Simulation summary

## SrIn2P2 (P63/mmc), neutral Li interstitial, 30-atom cell, from the pure elements
PBE+D3(BJ) results
remark: doubtful: it includes the strain energy of another functional's geometry
formation energy: -0.07 eV

## Ca<sub>2</sub>HgCdS<sub>4</sub> (P3m1, no. 156), P<sub>S</sub> (next to 1 Ca and 3 Cd), P doping level: 25%
DFT (r2SCAN) results
remark: doubtful: the moment doesn't fit the electron count, so bands are partly filled on this k-mesh
net spin moment of the cell: 0.669 μB
largest spin moment on one atom: 0.369 μB

## wurtzite CdS, (11-20) face, film thickness 4.1 Å
HSE06@PBE results
theoretical band gap: 3.29 eV
expt.: bulk CdS (P63mc): band gap = 2.42 eV (bulk)

## 1T-HfS<sub>2</sub> (P-3m1, no. 164), 2D slab, 1-layer
PET-OMat-S+D3(BJ) (machine-learned potential) results
cleavage energy: 0.40 J/m²